Computed values

GaIn<sub>4</sub>PSb<sub>4</sub> in Cm, (010)-plane biaxial strain: -1%
functional: DFT (r2SCAN)
strain-induced change in total energy: 2.022 meV per atom
average in-plane stress (tensile positive): -1.036 GPa

AlPN2, sheet, +1.6% biaxial strain in its plane
functional: DFT (PBE)
strain-induced change in total energy: 8.262 meV per atom
average in-plane stress (tensile positive): 4.576 N/m

HfS<sub>3</sub> in P2<sub>1</sub>/m, (001) biaxial strain, ε<sub>∥</sub> = +4.5%, ε<sub>⊥</sub> = 0
functional: DFT-LDA
strain-induced change in total energy: 36.63 meV per atom
average in-plane stress (tensile positive): 6.450 GPa

Ta<sub>2</sub>LiKO<sub>6</sub> in Pmm2, uniaxially strained by +0.8% along [010]
functional: MACE-MPA-0 (machine-learned potential)
strain-induced change in total energy: 0.738 meV per atom
uniaxial stress (+ tensile, − compressive): 2.259 GPa

W<sub>2</sub>ZnCdO<sub>8</sub> in P2, [100] axis strained by +2.4%, remaining dimensions unchanged
functional: PET-MAD-S 1.6 (machine-learned potential)
strain-induced change in total energy: 4.186 meV per atom
uniaxial stress (+ tensile, − compressive): 4.700 GPa

stannite SnCdCu<sub>2</sub>Se<sub>4</sub> in I-42m, (001)-plane biaxial strain: -2.4%
functional: PET-OMAD-S (machine-learned potential)
strain-induced change in total energy: 4.929 meV per atom
average in-plane stress (tensile positive): -1.407 GPa

Ga<sub>3</sub>InN<sub>3</sub>Sb in P3m1, (0001)-plane biaxial strain: -1.6%
functional: GFN1-xTB (tight binding)
strain-induced change in total energy: 4.649 meV per atom
average in-plane stress (tensile positive): -3.381 GPa

1T-HfS<sub>2</sub> in P-3m1, (0001)-plane biaxial strain: -1.5%
functional: DFT-LDA
strain-induced change in total energy: 5.805 meV per atom
average in-plane stress (tensile positive): -2.841 GPa

Tl<sub>2</sub>Ba in P6<sub>3</sub>/mmc, (0001)-plane biaxial strain: +0.5%
functional: DFT (PBEsol)
strain-induced change in total energy: 0.300 meV per atom
average in-plane stress (tensile positive): 0.412 GPa

Sc<sub>2</sub>LaS<sub>4</sub>I in P4/mmm, [100] axis strained by -3%, remaining dimensions unchanged
functional: PET-OMAD-S (machine-learned potential)
strain-induced change in total energy: 6.530 meV per atom
uniaxial stress (+ tensile, − compressive): -2.260 GPa

Ti4CoAl7 in Imm2, -4.5% biaxial strain in the (001) plane
functional: EAM (force field)
strain-induced change in total energy: 23.75 meV per atom
average in-plane stress (tensile positive): -5.438 GPa

TlNaSb<sub>2</sub>Se<sub>4</sub> in C2/m, uniaxially strained by -1% along [001]
functional: SevenNet-0 (machine-learned potential)
strain-induced change in total energy: 0.259 meV per atom
uniaxial stress (+ tensile, − compressive): -0.292 GPa

Pd<sub>3</sub>Pt<sub>2</sub>Mn<sub>5</sub> in P2/m, (010)-plane biaxial strain: +1.2%
functional: SevenNet-0 (machine-learned potential)
strain-induced change in total energy: 1.528 meV per atom
average in-plane stress (tensile positive): 1.453 GPa

TaNbO5 in Pm, +2% uniaxial strain along [001]
functional: PET-OMat-S (machine-learned potential)
strain-induced change in total energy: 0.363 meV per atom
uniaxial stress (+ tensile, − compressive): 1.044 GPa

CeLaCo2Si2 in P4mm, +1% biaxial strain in the (001) plane, other dimensions held
functional: PET-OMat-S (machine-learned potential)
strain-induced change in total energy: 2.595 meV per atom
average in-plane stress (tensile positive): 2.032 GPa

Pb<sub>5</sub>AgLa in P4/mmm, (001)-plane biaxial strain: +0.75%
functional: PET-OMAD-S (machine-learned potential)
strain-induced change in total energy: 0.347 meV per atom
average in-plane stress (tensile positive): 0.252 GPa

W<sub>3</sub>Nb<sub>3</sub>C<sub>5</sub> in Cm, (001)-plane biaxial strain: -0.8%
functional: SevenNet-l3i5 (machine-learned potential)
strain-induced change in total energy: 1.219 meV per atom
average in-plane stress (tensile positive): -2.073 GPa

TiSnS<sub>2</sub>Se<sub>2</sub> in P3m1, (0001)-plane biaxial strain: +1%
functional: r2SCAN+rVV10
strain-induced change in total energy: 2.182 meV per atom
average in-plane stress (tensile positive): 1.508 GPa

WMo7N8 in P3m1, +1% biaxial strain in the (0001) plane
functional: MACE-MPA-0 (machine-learned potential)
strain-induced change in total energy: 3.216 meV per atom
average in-plane stress (tensile positive): 5.034 GPa

cubic TiBaO<sub>3</sub>, (001)-plane biaxial strain: +2.4%
functional: rigid-ion Morse (force field)
strain-induced change in total energy: 8.907 meV per atom
average in-plane stress (tensile positive): 4.490 GPa

InSc<sub>2</sub>YN<sub>4</sub> in Pmm2, (001)-plane biaxial strain: -2%
functional: PET-OMAD-S (machine-learned potential)
strain-induced change in total energy: 12.27 meV per atom
average in-plane stress (tensile positive): -8.214 GPa

Al<sub>5</sub>InN<sub>6</sub> in P3m1, +5.4% [1-100]/[11-20] shear strain
functional: DFT (PBEsol)
strain-induced change in total energy: 10.66 meV per atom
shear stress τ: 5.618 GPa

MoWS<sub>2</sub>Se<sub>2</sub> in Cm, uniaxially strained by +3.6% along [001]
functional: PET-OMAD-S+D3(BJ) (machine-learned potential)
strain-induced change in total energy: 13.56 meV per atom
uniaxial stress (+ tensile, − compressive): 6.831 GPa

AlBiSc<sub>2</sub>O<sub>6</sub> in R3, uniaxially strained by +1% along [0001]
functional: SevenNet-0 (machine-learned potential)
strain-induced change in total energy: 0.556 meV per atom
uniaxial stress (+ tensile, − compressive): 1.463 GPa